{"compound": "zircon-type lutetium vanadate", "space_group": "No. 141", "method": "r²SCAN", "static permittivity": 11.6}
{"compound": "BeAsP", "space_group": "P21", "method": "HSE06", "static permittivity": 8.4}
{"compound": "ThSrN₂", "space_group": "No. 166", "method": "r2SCAN+rVV10", "static permittivity": 54.6}
{"compound": "Ruddlesden–Popper Ti₂Nd₂O₅S₂", "method": "HSE06", "static permittivity": 87.6}
{"compound": "Ba(N3)2", "space_group": "C2/m", "method": "r²SCAN", "static permittivity": 6.7, "expt.": "Ba(N3)2 (P21/m): static permittivity = 7.7"}
{"compound": "PbLi₂CsCl₅", "space_group": "No. 123", "method": "r2SCAN+rVV10", "static permittivity": 16.3}
{"compound": "Na₃KCl₄", "space_group": "No. 221", "method": "r²SCAN", "static permittivity": 7.5}
{"compound": "SnLiP", "space_group": "No. 186", "method": "r²SCAN", "static permittivity": 20.5}
{"compound": "CsKCl2F2", "space_group": "P4/mmm", "method": "r²SCAN", "static permittivity": 11.3}
{"compound": "MoO₃ (molybdic anhydride)", "space_group": "No. 6", "method": "r2SCAN+rVV10", "static permittivity": 21.0, "expt.": "MoO3 (Pnma): static permittivity = 18 (298 K, at 1-40 kHz)"}
{"compound": "NbO₂I", "space_group": "No. 62", "method": "r2SCAN+rVV10", "static permittivity": 14.3}
{"compound": "TiCs₂N₂", "space_group": "No. 72", "method": "r2SCAN+rVV10", "static permittivity": 17.8}
{"compound": "AgCN", "space_group": "R3m", "method": "r²SCAN", "static permittivity": 4.9, "expt.": "static permittivity = 5.6 (293 K)"}
{"compound": "MgTl₂F₄", "space_group": "No. 139", "method": "r²SCAN", "static permittivity": 28.5}
{"compound": "InSiTe3", "space_group": "R-3", "method": "r2SCAN+rVV10", "static permittivity": 16.8}
{"compound": "TiLu₂O₅", "space_group": "No. 2", "method": "r²SCAN", "static permittivity": 18.1}
{"compound": "monoclinic barium bismuth oxide", "space_group": "No. 12", "method": "r²SCAN", "static permittivity": 34.7, "expt.": "static permittivity = 30.4"}
{"compound": "Cu₃K₃P₂", "space_group": "No. 63", "method": "r2SCAN+rVV10", "static permittivity": 10.2}
{"compound": "ZnCsSb", "space_group": "No. 194", "method": "r2SCAN+rVV10", "static permittivity": 12.6}
{"compound": "Au₂NaK₃As₂", "space_group": "No. 11", "method": "r2SCAN+rVV10", "static permittivity": 13.2}
{"compound": "SrCdSbH", "space_group": "P3m1", "method": "r²SCAN", "static permittivity": 19.3}
{"compound": "TiCa₂O₄", "space_group": "No. 61", "method": "r²SCAN", "static permittivity": 59.5}
{"compound": "ScLiTe₂", "space_group": "No. 141", "method": "r²SCAN", "static permittivity": 29.1}
{"compound": "ScLiS₂", "space_group": "No. 164", "method": "r²SCAN", "static permittivity": 19.0}